First-principles data

r2SCAN on r2SCAN+rVV10 geometries run on a-SiCN:H with 39 at.% H (modeled as Si36N22C28H54), reaction Si-N + H2O → Si-OH + H-N of one molecule with one Si-N bond, single site selected for low TS energy: bond length 1.77 Å, attacked Si bound to 2 N and 2 C, leaving N bound to 1 H and 2 Si at 116° and 118° to the breaking bond (remark: the same calculation in r2SCAN+rVV10 missed its lab check on reaction energies; the glass is a bond-switching model) finished: overall reaction energy from the free gas molecule and guest-free glass to the product (negative if downhill) = -0.87 eV
PBE0-D3(BJ)//ωB97X-D3(BJ) run on gaseous Ga(iPr), name: isopropylgallium finished: VIE = 7.23 eV
r2SCAN+rVV10 run on clean arsenic-terminated silicon (001) surface, 2×1, reaction As4(g) → As4* (adsorption of a growth species), surface supercell of 2.36 nm² (remark: not checked against measurements) finished: energy of adsorption (negative when energetically favourable) = -0.54 eV
r2SCAN-D4//ωB97X-D3(BJ) run on gaseous Ru(CO)3, name: tricarbonylruthenium finished: S–T gap E_triplet − E_singlet (without ZPVE) = 0.35 eV
LC-ωPBE-D3(BJ)/SMD//B3LYP-D4 run on the aqueous cleavage of the Si-O bond of SiF3-OSiH3 (a cluster model of SiO2) by water (helped by H2PO4⁻), 3 further explicit waters, etchant at 1 mol/L, associative path (remark: this method missed its lab check) finished: activation free energy at 25 °C (largest rise from the reactants or any earlier minimum, on or off the pathway) = 54.4 kJ/mol, log₁₀(k_TST/s⁻¹) per bond (25 °C, [etchant] = 1 M) = 3.3
r2SCAN+rVV10 run on α-cristobalite SiO2(101) with 4.9 single silanols per nm², O atom (in C9H17HfN2O3; bonded to 2 O) of the adsorbed product of the step O-Hf(C5H5)(NMe2)2* + O3 → O-Hf(C5H5)(NMe2)(NMeCH2-OOOH)* (earlier: HfCp(NMe2)3 binds at O-H and loses NMe2 as HNMe2), coverage 0.61 per nm² (remark: the product may have lower forms) finished: minimum O–O bond length = 1.43 Å, O-O bond length (max) = 1.44 Å, vertical distance above the highest heavy atom of the adsorbate-free surface = 1.1 Å
HSE06 on r2SCAN geometries run on LiTaO3 (R3c, #161), structure type LiNbO3, tensile axis ∥ [2-1-13], other σij = 0 (remark: the same calculation in r2SCAN missed its lab check) finished: ideal strength in tension, estimated at the strain where the r2SCAN stress peaks = 12.4 GPa
DFT-PBEsol run on otherwise clean Si(001)-2×1, band of the Ge-Cl stretch of Cl bonded to Ge (one mode per cell) at the reacting site before the step H* + Cl* → HCl(g) (at neighbouring atoms of two dimers in one row (Si-H and Ge-Cl)), 2.4 nm² cell finished: harmonic vibrational frequency = 365 cm⁻¹
HSE06 band edges on the r2SCAN+rVV10 line-up run on WN/o-HfO2/WN stack in short circuit ((001)-oriented Pca2_1 film, W-terminated (0001) electrodes), single-domain slab with 8 cation planes, WN in the NiAs structure strained to fit it, atomically abrupt interfaces, polarization measured from the cubic fluorite structure (remark: this method missed its lab check; the electrode is strained by up to 6.7%) finished: Schottky barrier for electrons ΦBn (P away from the contact) = 2.06 eV, electron Schottky barrier height with polarization pointing toward the interface = 2.47 eV, Schottky barrier for holes ΦBp (P away from the contact) = 4.09 eV, p-type SBH (polarization into the interface) = 3.68 eV
transition-state theory on ωB97M-V//r2SCAN+rVV10 run on amorphous Si3N4, surface groups: 4.3 NH2/nm² + 4.3 NH/nm², reaction C2H3O2* + H2O → AcOH + OH* at a full inhibitor layer of acetic acid (bound by AcOH + NH2* → C2H3O2* + NH3; 4.3 per nm²), 1.16 nm² surface unit cell, gas-phase pressure of 10 Pa (remark: r2SCAN+rVV10 missed its lab check on layers' densities and losses; its edge-sharing tetrahedra may be unusually reactive; one patch of a glass that a learned potential made; the slab has a lower form) finished: Arrhenius activation energy of the gaseous product's desorption step, 250 °C = 0.78 eV, log10 k in s⁻¹ for the product desorption step at 250 °C = 10.1
harmonic transition-state theory on optB88-vdW//rev-vdW-DF2 run on MoSi2(10-11) surface reaction SiH2F* → SiHF* + H* (hexagonal crystal structure, Si-terminated slab) (remark: the same calculation in rev-vdW-DF2 missed its lab check on barriers; the surface itself rearranges; a pose with a barely broken bond is lower) finished: 200 °C forward rate constant, log10(k/s⁻¹) = 12.5, 300 °C forward rate constant, log10(k/s⁻¹) = 12.6, 400 °C forward rate constant, log10(k/s⁻¹) = 12.7
ωB97M-V/C-PCM//B3LYP-D4 run on aqueous cleavage of the Si-O bond of SiF3-OPO(OH)2 (a cluster model of phosphosilicate glass) by water (helped by H3PO4), associative pathway, 3 additional explicit waters, etchant concentration 1 mol/L (remark: this method missed its lab check) finished: Gibbs free energy change from the separated reactants to the product complex at 25 °C = -17.0 kJ/mol
scalar-relativistic r2SCAN run on pair of neutral Nb and W atoms in vacuum, energetically lowest electronic state obtained finished: HOMO eigenvalue at an interatomic distance of 0.35 Å = -4.34 eV, HOMO eigenvalue at an interatomic distance of 0.4 Å = -3.05 eV, HOMO eigenvalue at an interatomic distance of 0.45 Å = -2.67 eV, HOMO eigenvalue at an interatomic distance of 0.5 Å = -1.98 eV, HOMO eigenvalue at an interatomic distance of 0.6 Å = -2.01 eV, HOMO eigenvalue at an interatomic distance of 0.7 Å = -2.00 eV
HSE06 on r2SCAN geometries run on GaAs (space group F-43m) doped with Si to 1.4×10²¹ cm⁻³ (6.25% substitution of As), regularly spaced neutral dopants, constrained to the pristine r2SCAN cell, no SO coupling (remark: this method missed its lab check) finished: doping-induced increase in optical bandgap = 0.627 eV, hole optical mass = 0.416 mₑ, intraband plasma frequency = 2.13 eV
ωB97M-V//ωB97X-D3(BJ) run on gaseous BMe(CH2tBu), name: methyl(neopentyl)boron (remark: not checked against measurements) finished: EA_ad = 0.22 eV
transition-state theory on r2SCAN+rVV10 run on amorphous Al2O3 surface bearing 7.2 OH groups per nm², reaction OH* + Hacac → acac* + H2O (Hacac = acetylacetone (enol)), 1.11 nm² surface unit cell, gas-phase pressure of 10 Pa (remark: this method missed its lab check on sticking probabilities; one patch of a glass that a learned potential made; other bonds change too; the slab has a lower form) finished: log10(k_rev/s⁻¹) at 250 °C = 9.9